Computed values

bare monoclinic HfO2(001), surface Hf atom (bonded to 5 O, and to C of the adsorbate; 0.8 Å below the adsorbate-free surface's top heavy atom) beside intact adsorbed SiMe4, coverage 0.95 per nm²
functional: r²SCAN on r²SCAN+rVV10 geometries
remark: the surface is metastable, as it has a lower form
Bader charge of Hf (ground state): 2.59 e
Bader charge of Hf (with the core hole, counting its charge): 2.70 e

tetragonal HfSiO4 (hafnium silicate) [I4_1/amd, tetragonal], copper replacing hafnium (Cu_Hf), charge +1, spin 2, about C1 symmetry, nucleus: Hf with 8 O at 2.07 to 2.28 Å, 3.88 Å from the atom with the most spin
functional: r²SCAN on HSE06 geometries
remark: hardly checked against measurements for such a metal; a lower, rearranged state exists; the isotropic part lacks core polarization
isotropic ¹⁷⁷Hf hyperfine coupling a: -4.49 MHz
axial ¹⁷⁷Hf hyperfine coupling b (A∥ = a + 2b): -0.18 MHz

an extra Ir atom in amorphous Na2Si2O5, charge -1, Fermi level at mid-gap, mean over cells' lowest sites
functional: r²SCAN+rVV10 on r²SCAN geometries
remark: not checked against measurements; a learned potential made the glass
solution energy (against bulk Ir): 4.80 eV
solution energy (against a free Ir atom): -2.77 eV

clean rutile SnO2 (110) surface, ordered monolayer of the sulfonic acid C12H26O3S (R-SO3H → RSO3* + H*, R = dodecyl, H* on a surface anion)
functional: rev-vdW-DF2
remark: not checked against measurements; sensitive to the slab's thickness; a small difference, which magnifies errors
reaction energy per added molecule (on going from 2.33 to 3.11 per nm², negative if favourable): -2.8 eV

ZrSi2 [Cmcm], Re on Si's site, the lowest of the inequivalent sites
functional: r2SCAN meta-GGA
remark: not checked against measurements
solution energy (against bulk Re and bulk Si): 2.15 eV

bare Ir(111) slab, C atom (in C8H20N2Si; bonded to N and 3 C; C-N 1.51 Å, C-C 1.52 to 1.53 Å) of reacted SiH2(NHtBu)2 (split into C8H20N2Si (on Ir) and 2 × H (on Ir)), at a coverage of 0.63/nm²
functional: r²SCAN on r²SCAN+rVV10 geometries
remark: other products may be lower
Bader charge of C (ground state): 0.35 e
Bader charge of C (with the core hole, counting its charge): -0.71 e
adsorbate's gain of Bader electrons with the core hole (which overstates the charge transfer): 0.54

reactant complex of the gas-phase silylation Cu(dmap)2 + SiHCl3 → Cu(SiCl3)(dmap) + Hdmap, doublet; Hdmap: 1-dimethylamino-2-propanol, dmap: 1-dimethylamino-2-propoxide
functional: ωB97X-D3(BJ)
entropy at 298 K and 1 bar relative to the separated reactants: -169.5 J/(mol K)
total Hirshfeld charge on the first reactant's atoms: 0.01 e
net spin population on the first reactant's atoms: 1.00

the reaction MoH2Cp2(g) + 2 SiH4(g) → MoSi2(s) + CpH(g) + 3/2 C2H4(g) + C2H2(g) + 3 H2(g)
functional: ωB97M(2) with measured sublimation enthalpies and rev-vdW-DF2's formation energy of the solid
remark: the same calculation in ωB97M-V missed its lab check
reaction enthalpy at 298 K: 0.34 eV

otherwise H-passivated Si(001)-(2 × 1) surface, reaction Sb(CH3)3(g) → Sb(CH3)2* + CH3* (dissociative adsorption) at the two atoms of one dimer (bare Si and bare Si), cell area 2.36 nm²
functional: r²SCAN+rVV10
zero-point correction to the activation barrier (from the adsorbed state): -0.06 eV
zero-point correction to the transition-state energy (relative to the separated reactants): -0.03 eV
zero-point correction to the adsorption energy before reaction: 0.04 eV
zero-point correction to the reaction energy (from the separated reactants to the product): 0.04 eV

beta-Si3N4 [P63/m], C on Si's site next to Hf on Si's site, charge -3, spin 1/2, about C1 symmetry, nucleus: N with 1 C at 1.42 Å and 2 Si at 1.70 to 1.72 Å, 1.42 Å from the atom with the most spin
functional: HSE06 hybrid DFT
net p spin on the atom (in its PAW sphere): 0.016 electrons

α-cristobalite SiO2(101) with 4.9 single silanols per nm², gain peak (mostly the bend of OH bonded to Hf and Si) in the infrared difference spectrum (after less before, reacting groups only, field normal to the surface, 20 cm-1 line width) of the step O-HfCl3* + H2Se → O-HfCl2(SeH)* + HCl (earlier: HfCl4 binds at O-H and loses Cl as HCl), 1.6 nm² cell
functional: r²SCAN+rVV10
remark: such values missed their lab check in r2SCAN+rVV10; the product may have lower forms
harmonic wavenumber: 1116 cm-1

a shorted capacitor of polar (Pca21) HfO2 (001) between N-ended NbN(111) electrodes, 8 cation planes thick, rock-salt NbN strained to fit the film, abrupt single-domain model, polarization counted from cubic fluorite
functional: LDA on r²SCAN+rVV10 geometries
remark: not checked against measurements; an electrode reconstructed
out-of-plane electric field in the film (negative if it opposes the polarization): 7.6 MV/cm

amorphous In-Ga-Zn oxide (In:Ga:Zn = 10:1:1), O atom (neighbours In at 2.05 Å (which has 6 O), In at 2.10 Å (5 O), In at 2.10 Å (5 O); 2.07 Å from the defect) at an O vacancy (charge +2; the missing O was bonded to 3 In; nearest metals In at 1.8 Å, In at 2.4 Å, In at 2.5 Å, In at 3.2 Å and In at 3.3 Å), 1 eV broadening, energy scale calibrated to ZnO's measured peak
functional: r²SCAN with a full core hole
remark: such values missed their lab check; a learned potential made the glass
peak energy of the O K-edge absorption (5th of 6 peaks): 542.5 eV
peak energy of the O K-edge absorption (6th of 6 peaks): 545.9 eV

wurtzite AlN [P63mc], K on Al's site, charge -1, spin 1/2, about Cs symmetry, nucleus: N with 3 Al at 1.88 to 1.91 Å and 1 K at 2.29 Å, with the most spin
functional: DD-PBE0 on HSE06 geometries
isotropic ¹⁴N hyperfine coupling a: 23.8 MHz
axial ¹⁴N hyperfine coupling b (A∥ = a + 2b): 37.9 MHz
quadrupole coupling eQVzz/h of ¹⁴N: 5.08 MHz
net spin on the atom (in its Voronoi cell): 0.790 electrons

reaction CH3OH* → CH3* + OH* on Mo(110) precovered with 1.1 PhMe per nm², supercell area of 1.75 nm²
functional: RPBE//rev-vdW-DF2
activation barrier from the adsorbed reactant: 0.97 eV
reverse activation barrier from the separately adsorbed products: 2.55 eV

amorphous mixed oxide of indium, gallium and zinc in the atomic proportions 3:2:1, O atom (bonded to 2 In and 1 Ga; 3.43 Å from the defect) at an O vacancy (charge +2; the missing O was bonded to 1 In and 2 Ga; nearest metals In at 1.9 Å, Ga at 2.2 Å, Ga at 2.7 Å, Ga at 3.4 Å and Ga at 3.5 Å)
functional: r2SCAN meta-GGA
remark: such values missed their lab check; a learned potential made the glass; includes a lasting rearrangement of the glass
quadrupole coupling C_Q of ¹⁷O: 5.55 MHz
field-gradient asymmetry η: 0.23

amorphous gallium zinc oxide with an atomic Ga:Zn ratio of 1:2, O atom (bonded to 2 Ga and 2 Zn; 3.94 Å from the defect) at interstitial H (charge +1; as a hydroxyl; nearest metals Ga at 2.3 Å, Zn at 2.4 Å, Ga at 2.4 Å, Ga at 2.6 Å and Zn at 2.7 Å)
functional: LAK on r²SCAN geometries
remark: such values missed their lab check; a learned potential made the glass
quadrupole coupling C_Q of ¹⁷O: -2.36 MHz

the reaction Hf(CH3O)(MeCp)2(CH3)* → Hf(CH3O)(MeCp)2* + CH3* on Si-terminated HfSi(210) (axes b < c < a)
functional: harmonic transition-state theory on r²SCAN+rVV10//rev-vdW-DF2
remark: the same calculation in rev-vdW-DF2 missed its lab check on barriers
log10 of the forward rate constant in s⁻¹ (200 °C): 6.3
log10 of the forward rate constant in s⁻¹ (300 °C): 7.5
log10 of the forward rate constant in s⁻¹ (400 °C): 8.3
log10 of the backward rate constant in s⁻¹ (300 °C, per site at unit coverages): 4.2
log10 of the reaction probability per collision from the gas (300 °C): 0.0

alpha-AlF3(11-20), ligand transfer F* + SiHCl(CH3)2 → Cl* + SiHF(CH3)2, which hands Cl to a top Al atom (originally bonded to 5 F), 1.39 nm² supercell
functional: r²SCAN+rVV10
remark: not checked against measurements
energy of the most strongly bound state found (relative to the separated reactants): -1.57 eV

single Ni adatom at an A step (with a square microfacet) of Hf(0001)
functional: r²SCAN+rVV10
remark: this method missed its lab check on barriers; the slab's magnetism may be an artefact
hopping barrier along the step's foot: 0.706 eV
barrier for descending the step by a hop, from its upper edge: 1.351 eV
barrier for descending the step by exchange, from its upper edge: 0.791 eV

bare cubic TaN(100), distorted, C atom (bonded to 3 H and Si; one of 3 alike) of intact adsorbed SiMe3(OMe), coverage 0.65 per nm²
functional: RPBE ΔSCF on r²SCAN+rVV10 geometries
remark: its lab check passed, but had no case like this; the thin slab distorts; the surface is metastable, as it has a lower form; the slab is probably too thin, so it may be 0.4 eV off; at best metastable, as a reacted form is lower; a charge-transfer final state, so the main line may lie higher
core-level C 1s binding energy (from the Fermi level, calibrated to one measured line): 285.98 eV

the second transition state in the aqueous cleavage of the Sn-O bond of Sn(OH)3-OSn(OH)3 (a cluster model of SnO2) by H3PO4, 6 further explicit waters, etchant at 1 mol/L, a path on which the metal first binds the new group; at this point: Sn-O forms and Sn-O breaks
functional: B3LYP-D4/C-PCM
Sn-O distance (bond to the leaving group): 3.018 Å
magnitude of the imaginary frequency: 75 cm-1
Sn-O distance (forming bond): 2.337 Å
angle between the forming bond and the bond to the leaving group: 137 degrees

reaction SiH2I2* → SiHI2* + H* on Si-terminated IrSi(011) (axes b < a < c) precovered with 2.5 CH2CHCH2 per nm², supercell area of 1.57 nm²
functional: harmonic transition-state theory on rev-vdW-DF2
remark: this method missed its lab check on clean surfaces' barriers; it may split as it lands
log10 of the forward rate constant in s⁻¹ (200 °C): 9.5
log10 of the forward rate constant in s⁻¹ (300 °C): 9.9
log10 of the forward rate constant in s⁻¹ (400 °C): 10.2

bixbyite In2O3 [Ia-3], Rh on In's site, charge +2, spin 1, on the In site with 6 O at a mean 2.18 Å, about Ci symmetry, nucleus: O with 1 Rh at 2.02 Å and 3 In at 2.22 to 2.28 Å, 2.02 Å from the atom with the most spin, mean of 2 alike
functional: r²SCAN on HSE06 geometries
quadrupole coupling eQVzz/h of ¹⁷O: -5.09 MHz
net spin on the atom (in its Voronoi cell): 0.015 electrons